Calculated properties

When Ta5Al (C2/m, monoclinic) (pressure: 3 GPa) is calculated with r2SCAN, the lattice constant a is 10.29 Å, the lattice constant b is 3.466 Å, the lattice constant c is 6.152 Å, the density is 14.75 g/cm³, the mean distance to the nearest neighbour is 2.825 Å and the shortest distance from Al to its first shell of neighbours is 2.821 Å.
When Au4In3Sn2Sb (P3m1, trigonal) is calculated with r2SCAN, the lattice constant a is 4.547 Å, the lattice constant c is 13.33 Å, the density is 10.38 g/cm³ and the mean distance to the nearest neighbour is 2.824 Å.
We ran r2SCAN on Pd2NiSn4 (C2/m, monoclinic) and found that its lattice constant a is 13.04 Å, its lattice constant b is 3.709 Å, its lattice constant c is 6.647 Å, its density is 8.758 g/cm³, its mean distance to the nearest neighbour is 2.621 Å and its β of the conventional cell is 118.3 °.
We ran r2SCAN+rVV10 on Mg2MnIBr5 (Cm, monoclinic) (spin polarization neglected) and found that its lattice constant a is 6.603 Å, its lattice constant b is 11.38 Å, its lattice constant c is 6.331 Å, its density is 4.398 g/cm³ and its mean distance to the nearest neighbour is 2.565 Å.
We ran r2SCAN on Sc5Sb4S (Immm, orthorhombic) (under uniaxial strain of -1.6% in the [010] direction) and found that its lattice constant a is 4.056 Å, its lattice constant b is 5.705 Å, its lattice constant c is 20.50 Å, its density is 5.208 g/cm³, its mean distance to the nearest neighbour is 2.822 Å and its shortest distance from Sb to its first shell of neighbours is 2.857 Å.
We ran HSE06 on tetragonal tungsten bronze K3Li2Nb5O15 (P4/mbm, tetragonal) ((110)-plane biaxial strain: +1.5%) and found that its lattice constant a is 12.66 Å, its lattice constant c is 4.022 Å, its density is 4.304 g/cm³, its mean distance to the nearest neighbour is 2.089 Å, its shortest distance from Li to its first shell of neighbours is 2.087 Å and its longest distance from Li to its first shell of neighbours is 2.265 Å. As measured, unstrained K3Li2Nb5O15 (tungsten bronze, P4bm) has a density of 4.3 g/cm³ (single crystal).
We ran PBEsol on Fe2Cu4Al5In3 (C2, monoclinic) and found that its lattice constant a is 5.945 Å, its lattice constant b is 12.09 Å, its lattice constant c is 5.923 Å, its density is 6.597 g/cm³, its mean distance to the nearest neighbour is 2.501 Å and its β of the conventional cell is 90.81 °.
When PbCd2SeTe2 (P3m1, trigonal) (pressure: 0.5 GPa) is calculated with HSE06, the lattice constant a is 4.564 Å, the lattice constant c is 24.05 Å, the density is 5.866 g/cm³, the mean distance to the nearest neighbour is 2.815 Å, the shortest distance from Te to its first shell of neighbours is 2.797 Å and the longest distance from Te to its first shell of neighbours is 3.255 Å.
When Pt3S2Se2Te2 (P3m1, trigonal) (under uniaxial strain of -1.5% in the [11-20] direction) is calculated with r2SCAN+rVV10, the lattice constant a is 3.776 Å, the lattice constant c is 16.02 Å, the density is 9.002 g/cm³, the mean distance to the nearest neighbour is 2.520 Å, the shortest distance from Te to its first shell of neighbours is 2.611 Å and the longest distance from Te to its first shell of neighbours is 2.630 Å.
When HfZrSn2S8 (P2/m) is calculated with HSE06+D3, the lattice constant a is 6.370 Å, the lattice constant b is 3.632 Å, the lattice constant c is 12.14 Å, the density is 4.515 g/cm³, the mean distance to the nearest neighbour is 2.539 Å and the β of the conventional cell is 91.17 °.
When Ti2PtS6 (C2/m, monoclinic) (pressure: 6 GPa) is calculated with r2SCAN+D3(BJ), the lattice constant a is 14.44 Å, the lattice constant b is 3.391 Å, the lattice constant c is 6.670 Å, the density is 5.085 g/cm³, the mean distance to the nearest neighbour is 2.382 Å and the mean distance from the S site to its 3 nearest neighbours is 2.388 Å.
When V2Sn2S5Se3 (Pm, monoclinic) is calculated with rev-vdW-DF2, the lattice constant a is 6.439 Å, the lattice constant b is 3.498 Å, the lattice constant c is 11.42 Å, the density is 4.755 g/cm³, the mean distance to the nearest neighbour is 2.442 Å and the β of the conventional cell is 91.19 °.